{"compound": "bare cubic TaN(100), distorted", "system": "reaction Hf(NMe2)3* → Hf(NMe2)2* + NMe2* (further dissociation; following Hf(NMe2)4 → Hf(NMe2)3* + NMe2*; the grafted Hf is bonded to one N of the surface), 1.54 nm² cell", "method": "r²SCAN+rVV10", "remark": "its electronic state is in doubt; the ideal slab's distortion is peculiar to this cell", "transition-state interatomic distance of the Hf–N bond broken in the reaction [Å]": 3.14, "ν_i(TS), lower bound [1/cm]": 196}